Simulation summary

Crystal & Symmetry & Functional & Result \\
\hline
monoclinic InAlSeTe & Pm & PBE+D3(BJ) & mean distance from Al to its 4 nearest neighbours 2.575 Å \\
monoclinic ScGaAl2N4 & Pm & r2SCAN & mean distance from Al to its 4 nearest neighbours 1.926 Å \\
monoclinic GaAlIn2O6 & Cm & PBE & mean distance from Al to its 4 nearest neighbours 1.941 Å; mean distance from In to its 4 nearest neighbours 2.104 Å \\
monoclinic InAlO3 & Cm & PBE & mean distance from Al to its 4 nearest neighbours 1.890 Å \\
In3Al2P3As2 & Cm & PBE & mean distance from Al to its 4 nearest neighbours 2.449 Å \\
monoclinic InGaAl2O6 & Cm & PBE & mean distance from Al to its 4 nearest neighbours 1.881 Å \\
Al6SbAs4P & Cm & PBEsol & mean distance from Al to its 4 nearest neighbours 2.478 Å \\
monoclinic In4Al4S3Se5 & Pm & PBE+D3(BJ) & mean distance from Al to its 4 nearest neighbours 2.480 Å \\